Simulation summary

formula; symmetry; system; method; remark; result; measured
hexagonal Nb3CrC2N2; P-6m2; -; PBE; not the ground state; "mean density of states in a window of roughly ±0.2 eV centred on EF 0.530 states/eV per atom; spin polarization near the Fermi level 13.51 %; largest single-site spin moment (m_max) 1.669 μ_B"; -
GeSi3; P-4m2; -; GW (G₀W₀@PBE); -; calculated Eg^dir 1.133 eV; -
NiFeSb; F-43m; -; LDA; not the ground state; net magnetic moment μ 1.16 μB/atom; saturation moment per atom 0.787 μB (C1_b half-Heusler)
orthorhombic MoW3Ta2N6; Amm2; -; PET-MAD-S 1.6 (machine-learned potential); -; E_form -0.58 eV per atom; -
Ca4AsSbO; I4mm; -; PBEsol; -; E_form -1.72 eV per atom; -
BiRuO3; R3c; at 5 GPa; HSE03; -; calculated band gap Eg 0.00 eV; -
MgSnO3; R3c; -2% uniaxial strain along [0001]; PBEsol; -; calculated Eg^dir 2.565 eV; -
ZnCd3O4; Pm-3m; -; PBE; -; E_form -1.02 eV per atom; -
HfZrO4; P-4m2; -1.6% uniaxial strain along [110]; PBEsol; -; "minimum optical phonon frequency ω_min at the Γ point (imaginary modes negative) 103.6 1/cm; mean clamped-ion dielectric constant 5.362; directionally averaged long-wavelength refractive index 2.316"; -
monoclinic AgRb2PO4; P21/m; at 9 gigapascals; PBEsol; -; mean atomic volume 14.3 Å3/atom; -
cubic TiSi2; Fm-3m; -; PET-OMat-S (machine-learned potential); doubtful: the cell is unstable against strain in DFT; "elastic stiffness constant C11 35.16 GPa; elastic stiffness constant C12 128.4 GPa; elastic stiffness constant C44 3.71 GPa"; -
SrPbTi2O6; I4mm; -2.25% uniaxial strain along [001], other dimensions held; PBEsol; -; mean nearest-neighbour distance 2.047 Å; -
CuAuSn8; C222; -; MACE-MPA-0 (machine-learned potential); -; mean atomic volume 25.4 Å3/atom; -
WMoSe2Te2; P3m1; +2% biaxial strain in the (0001) plane; rev-vdW-DF2; -; "a 3.487 Å; lattice parameter c 13.46 Å; crystallographic density Dx 8.120 g cm⁻³; mean nearest-neighbour distance 2.627 Å; minimum distance from Se to its nearest neighbors 2.572 Å; distance from selenium to the furthest atom in its first coordination sphere 2.577 Å"; -
hexagonal Ni2SSe; P-6m2; at 3 gigapascals; SCAN; -; calculated band gap Eg 0.00 eV; -
orthorhombic ZnLiF3; Pnma; -; PBE; -; calculated band gap Eg 4.00 eV; -
D022 Al3Ta; -; +2% strain along the [110] axis, no transverse cell relaxation; PET-OMat-S (machine-learned potential); -; "E_strain 5.229 meV per atom; stress along the uniaxial loading direction (positive for tension) 5.146 GPa"; -
Ruddlesden-Popper MnSr2O4; -; -; PBE; -; "orientationally averaged effective hole mass (harmonic average) 2.051 m0; largest single-site spin moment (m_max) 2.589 μ_B"; ordered moment 2.42 μB (K2NiF4 type, for Mn, along c, neutron diffraction)
cubic Cs3Sb; Fm-3m; +1.2% uniaxial strain along [110]; GLLB-SC; -; electron effective mass 0.45 m0; -
tetragonal SnSi6C7; I-4m2; (001) in-plane biaxial strain of +2%; PBE; -; relative change in the (001) interplanar spacing -1.430 %; -
hexagonal WO3; P6/mmm; -; LDA; -; bulk modulus B0 193 GPa; WO3 (P21/c): bulk modulus 27 GPa
hexagonal Sn6SiO8; P63mc; [0001] axis strained uniaxially by +0.5%; HSE06@PBE; -; calculated Eg^dir 2.593 eV; -
tetragonal MoCuKN2; P-4m2; -1.5% strain along the [100] axis, no transverse cell relaxation; BLYP; -; mean density of states in a window of roughly ±0.2 eV centred on EF 0.552 states/eV per atom; -
tetragonal BiInCu2Au2; I4mm; -; LDA; doubtful: it includes the strain energy of another functional's geometry; E_form -0.05 eV per atom; -
monoclinic CuNiRu2; Cm; -; PET-OMat-S (machine-learned potential); -; minimum optical phonon frequency ω_min at the Γ point (imaginary modes negative) 119.6 1/cm; -
body-centered cubic Ti; -; -; PBE; -; "crystallographic density Dx 4.607 g cm⁻³; mean nearest-neighbour distance 2.820 Å; a 3.256 Å; average distance from the Ti site to its 8 nearest neighbors 2.820 Å"; density 4.4 g/cm³ (β, bcc, high-temperature phase), a = 3.307 Å (β, bcc, above 882 C)
SnO; -; sheet; HSE06; -; calculated band gap Eg 3.99 eV; -
PdPtMn2; F-43m; -; MACE-MPA-0 (machine-learned potential); not the ground state; mean atomic volume 15.1 Å3/atom; -
orthorhombic Ni2GeSi; Pmc21; [100] axis strained uniaxially by -3%; MACE-MPA-0 (machine-learned potential); -; "E_strain 2.090 meV per atom; stress along the uniaxial loading direction (positive for tension) -1.730 GPa"; -
Ir4SiGe3; R3; -; r2SCAN; doubtful; mean density of states in a window of roughly ±0.2 eV centred on EF 0.111 states/eV per atom; -
monoclinic VTaO5; P21/m; at 4.5 gigapascals; PBEsol; doubtful; electron effective mass 5.86 m0; -
monoclinic NbTaY2O8; P2; -; r2SCAN; -; mean atomic volume 12.3 Å3/atom; -